First-principles data

crystal & system & theory & remark & result \\
\hline
As dangling bond (backed by one As, one Ga and one In) with added OH near the interface of Al2O3 on As-terminated In0.5Ga0.5As(001) & interface 1 (Al2O3 on the upper As-terminated In0.5Ga0.5As(001) face), 0.9 Å into the In0.5Ga0.5As & HISS & one site in one model; the site was built around H, so may be tight; a lower structure may be missing; the passivant doesn't stay bonded at the defect; the defect moves or rebonds away from this site; not checked against measurements & passivation reaction energy (negative if exothermic) exchanging atoms with O2 molecules and H2 molecules (Fermi level at mid-gap of In0.5Ga0.5As) -3.68 eV; passivation reaction energy (negative if exothermic) from H2O, releasing 1/2 H2 (Fermi level at mid-gap of In0.5Ga0.5As) -0.93 eV \\
Si dangling bond (backed by two Si and one Ge) with added OH near the interface of HfO2/SiO2 on Si0.75Ge0.25(001) strained to Si & d = 0.5 Å into Si0.75Ge0.25, measured from interface 1 (SiO2 on the upper (001) face of Si0.75Ge0.25) & hybrid DFT (HSE06) & one site in one model; the site was built around H, so may be tight; a lower structure may be missing; not checked against measurements & passivation reaction energy (negative if exothermic) exchanging atoms with O2 molecules and H2 molecules (Fermi level at mid-gap of Si0.75Ge0.25) -4.29 eV; passivation reaction energy (negative if exothermic) from H2O, releasing 1/2 H2 (Fermi level at mid-gap of Si0.75Ge0.25) -1.67 eV \\
SiO2 layer on Si0.75Ge0.25(001) strained to match silicon in-plane & Si dangling bond (backed by two Si and one Ge, a model of the Pb1 centre) with added OH near the interface, in the Si0.75Ge0.25, 1.0 Å away from interface 1 & hybrid DFT (HSE06) & one site in one model; the site was built around H, so may be tight; a lower structure may be missing; not checked against measurements & passivation reaction energy (negative if exothermic) exchanging atoms with O2 molecules and H2 molecules (Fermi level at mid-gap of Si0.75Ge0.25) -3.81 eV; passivation reaction energy (negative if exothermic) from H2O, releasing 1/2 H2 (Fermi level at mid-gap of Si0.75Ge0.25) -1.20 eV \\
an O dangling bond (backed by one Si) with added OH near the interface of SiO2 on Si(001) & 4.0 Å into the amorphous SiO2 from interface 1 & DFT (r2SCAN) & one site in one model; the site was built around H, so may be tight; a lower structure may be missing; not checked against measurements & passivation reaction energy (negative if exothermic) exchanging atoms with O2 molecules and H2 molecules (Fermi level at mid-gap of Si) -0.25 eV; H2O passivation energy E_pass with 1/2 H2 evolved (EF = Ev + Eg/2 of Si, exothermic if negative) 2.23 eV \\
Si dangling bond (backed by two N and one O) with added OH near the interface of Si4O5N2 on Si(001) & d_int = 1.9 Å (in a-Si4O5N2, from interface #1) & hybrid DFT (HSE06) & one site in one model; the site was built around H, so may be tight; a lower structure may be missing; not checked against measurements & passivation reaction energy (negative if exothermic) exchanging atoms with O2 molecules and H2 molecules (Fermi level at mid-gap of Si) -4.62 eV; H2O passivation energy E_pass with 1/2 H2 evolved (EF = Ev + Eg/2 of Si, exothermic if negative) -2.01 eV \\
Si dangling bond (backed by two Si and one O) with added OH near the interface of HfO2/SiO2 on Si(001) & 0.6 Å beneath the top (001) surface of Si in contact with SiO2, interface 1 & DFT (r2SCAN) & one site in one model; the site was built around H, so may be tight; a lower structure may be missing; not checked against measurements & passivation reaction energy (negative if exothermic) exchanging atoms with O2 molecules and H2 molecules (Fermi level at mid-gap of Si) -4.50 eV; H2O passivation energy E_pass with 1/2 H2 evolved (EF = Ev + Eg/2 of Si, exothermic if negative) -2.02 eV \\
Si dangling bond (backed by three Si) with added OH near the interface of HfO2 on Si(001) & 0.7 Å inside the Si from interface 2, where its bottom (001) surface meets HfO2 & hybrid DFT (HSE06) & one site in one model; the site was built around H, so may be tight; a lower structure may be missing; the passivant also bonds to other atoms; a nearby site is lower; a lower state of another sort isn't counted; not checked against measurements & passivation reaction energy (negative if exothermic) exchanging atoms with O2 molecules and H2 molecules (Fermi level at mid-gap of Si) -4.61 eV; H2O passivation energy E_pass with 1/2 H2 evolved (EF = Ev + Eg/2 of Si, exothermic if negative) -1.99 eV \\
C dangling bond (backed by three Si) with added OH near the interface of SiO2 on the polar faces of 4H-SiC & 0.9 Å into the 4H-SiC from its (000-1) carbon-face interface with SiO2 (interface 2) & hybrid DFT (HSE06) & one site in one model; the site was built around H, so may be tight; a lower structure may be missing; not checked against measurements & passivation reaction energy (negative if exothermic) exchanging atoms with O2 molecules and H2 molecules (Fermi level at mid-gap of 4H-SiC) -2.83 eV; passivation reaction energy (negative if exothermic) from H2O, releasing 1/2 H2 (Fermi level at mid-gap of 4H-SiC) -0.21 eV \\